compound, space group, theory, result, observed
Ba₅Bi₂O₂, P4/mmm, r2SCAN, r²SCAN energy gap without spin-orbit interaction 0.51 eV, -
BaTeS₂O₈, C2/m, r2SCAN, sulfur electric field gradient (Vzz) -3.20 ×10²¹ V/m²; ηQ(S) 0.49; S quadrupolar coupling constant CQ (absolute value) 5.36 MHz; S NQR frequency ν_NQR (highest line) 2.79 MHz, -
B₄C, P1, HSE06, theoretical VBM–CBM gap 0.00 eV, "B4C (icosahedral, R-3m): band gap 2.0 eV"
RuAs3, P-1, r2SCAN, shear modulus G 90.1 GPa; elastic modulus (E) 219 GPa; negative ratio of transverse to axial strain 0.22; mass per unit volume 7.39 g/cm^3; modulus of hydrostatic compression 128 GPa; elastic anisotropy index Aᵁ 0.32, -
Ba₂Pd₆GaB, R-3m, r2SCAN, shear modulus G 26.3 GPa; elastic modulus (E) 72.2 GPa; negative ratio of transverse to axial strain 0.37; mass per unit volume 8.46 g/cm^3; modulus of hydrostatic compression 93.6 GPa; elastic anisotropy index Aᵁ 0.53, -
Pb₂SnAs₂S₆, P-3, r2SCAN shifted to the HSE06 gap+SOC, refractive index n (λ → ∞) 3.23; ε∞ 10.4; refractive index at 589 nm 3.24; birefringence Δn at long wavelengths 0.067; birefringence Δn at 589 nm 0.181; photon energy hν at the 1 per micron onset of direct absorption 1.48 eV, -
CaSn₄Te₅, I4/mmm, r2SCAN+rVV10 shifted to the HSE06 gap, refractive index n (λ → ∞) 5.76; ε∞ 33.2; refractive index at 589 nm 3.42; birefringence Δn at long wavelengths 0.961; birefringence Δn at 589 nm 2.070; photon energy hν at the 1 per micron onset of direct absorption 0.62 eV, -
GaPSe₄, P-42c, r2SCAN+rVV10, selenium electric field gradient (Vzz) 43.2 ×10²¹ V/m²; ηQ(Se) 0.75, -
C3H7MgNO7, P212121, r2SCAN+rVV10, nitrogen electric field gradient (Vzz) 8.91 ×10²¹ V/m²; ηQ(N) 0.14; N quadrupolar coupling constant CQ (absolute value) 4.40 MHz; N NQR frequency ν_NQR (highest line) 3.46 MHz; magnesium electric field gradient (Vzz) -0.41 ×10²¹ V/m²; ηQ(Mg) 0.55, -
Sc₂Rh₂In, Immm, r2SCAN, In 5p orbital occupancy per atom 2.4; band center ε_5p − EF of occupied In states -2.96 eV, -
AlTeSe₄, P2/m, r2SCAN+rVV10, bulk modulus K 34 GPa, -
Ca₂RuSn₂, C2/m, r2SCAN, ruthenium electric field gradient (Vzz) -4.56 ×10²¹ V/m²; ηQ(Ru) 0.09; Ru quadrupolar coupling constant CQ (absolute value) 50.7 MHz; Ru NQR frequency ν_NQR (highest line) 15.2 MHz, -
YbMnIrGe₂, I-4m2, r2SCAN, saturation magnetization 0.020 T; spin polarization P at the Fermi energy -39 %, -
Y2MnRu3, P63/mmc, r2SCAN, imaginary part of the interband dielectric function at 0.5 eV 78; imaginary part of the interband dielectric function at 0.75 eV 66; imaginary part of the interband dielectric function at 1 eV 52; imaginary part of the interband dielectric function at 1.25 eV 46; imaginary part of the interband dielectric function at 1.5 eV 35; imaginary part of the interband dielectric function at 2 eV 25, -
La₆Mg₂FeCo, R3m, r2SCAN, hyperbolic bandwidth 0.00 eV; average imaginary part of the interband relative permittivity (800–2500 nm) 37, -
SrS₃O₉, P2₁, r2SCAN shifted to the HSE06 gap, photon energy hν at the 1 per micron onset of direct absorption 5.09 eV; theoretical energy difference ΔE (absorption onset minus band gap) 0.07 eV; photon energy hν at the 10 per micron onset of direct absorption 5.10 eV; direct optical absorption coefficient α at λ = 589 nm 0.00 per μm; theoretical maximum power conversion efficiency of a 0.5 μm thick solar cell from direct absorption 0.0 %, -
K₇Pt₄(CN)₁₆·6H₂O, P-1, r2SCAN+rVV10, bulk modulus K 23 GPa, -
Ca2Zn3Ga5, P-4m2, r2SCAN, theoretical VBM–CBM gap 0.00 eV, -
LaSe2, P4bm, r2SCAN+rVV10 shifted to the HSE06 gap, refractive index n (λ → ∞) 3.34; ε∞ 11.1; refractive index at 589 nm 2.88; birefringence Δn at long wavelengths 0.785; birefringence Δn at 589 nm 0.071; photon energy hν at the 1 per micron onset of direct absorption 1.48 eV, -
YPSe₄, P-1, r2SCAN+rVV10, mean atomic volume 27.0 Å^3/atom, -
CaLa₄N₄, I4/m, r2SCAN, La 5d orbital occupancy per atom 1.6; band center ε_5d − EF of occupied La states -2.59 eV; La 4f orbital occupancy per atom 0.2; band center ε_4f − EF of occupied La states -2.43 eV; N 2p orbital occupancy per atom 4.1; band center ε_2p − EF of occupied N states -2.68 eV, -
LaScNi₂Sn₂, P-3m1, r2SCAN, wavelength of the dip in R(λ) 630 nm; dip reflectivity R_dip 41 %, -
La₂In₂Ga, C2/m, r2SCAN, average imaginary part of the interband relative permittivity (800–2500 nm) 30, -
CeThTiN4, Cmcm, r2SCAN, electron effective mass along a 2.0 m_0; c-axis electron effective mass 2.5 m_0; effective mass of electrons along the crystallographic b axis 3.7 m_0, -